First-principles data

Q: What does VASP (PBEsol, Makov-Payne) give for threefold oxygen vacancy next to the dopant in Mg-doped HfO2 at Δμ(O) = −3 eV?
A: The depth of the first electron is 0.669 eV, the optical depth of the first electron is 1.70 eV and the binding energy is 1.79 eV.

Task: estimate the VASP (PBEsol, Makov-Payne) result for an uncomplexed tin point defect in Y2O3 with μ(O) at −3 eV relative to its reference.
Answer: depth of the first electron 1.04 eV, relaxation energy of the first electron 1.17 eV, correlation energy U -0.479 eV and binding energy 0.000 eV

Q: What does our DFT code (r2SCAN, Freysoldt) give for fourfold-coordinated F adjacent to Ge and Sr in ZrO2 at Δμ(O) = −1.7 eV?
A: The depth of the first electron is 0.720 eV and the optical depth of the first electron is 2.24 eV.